Crystal	Space group	Case	Method	Remark	Result
ZnAu$_{3}$	R$\bar{3}$m, No. 166	Pt$_{Au}$ defect (next to 9 Au and 3 Zn), doped with 8.33% platinum	GGA-PBEsol	doubtful	electronic density of states near the Fermi level (within about 0.4 eV) 0.346 states/eV per atom
CoCr$_{7}$Mo$_{2}$Sc$_{2}$	Pm, No. 6	long dopant–dopant distance	AM05	doubtful: it includes the strain energy of another functional's geometry	pair association energy (negative favors association) -0.140 eV